First-principles data

[DFT-r2SCAN] Al3InAsPSb2 (#8): hole conductivity effective mass (directional harmonic mean) = 0.242 m_e, largest normal-mode wavenumber at the simulation cell's Brillouin-zone center = 376.6 cm⁻¹, InAl3As2Sb2–InAl3P2Sb2 mixing energy (Cm endmembers as reference) = 6.042 meV atom⁻¹